DFT results

Formula & Symmetry & Theory & Remark & Result \\
\hline
rock-salt AlAs & - & revTPSS & - & electronic density of states near the Fermi level (within about 0.2 eV) 0.373 states/eV per atom; avg. Fermi velocity v$_F$ 7.418 10⁵ m/s \\
tetragonal AgScO$_2$ & P4/mmm & PBE+D3(BJ) & doubtful & electronic density of states near the Fermi level (within about 0.2 eV) 0.376 states/eV per atom \\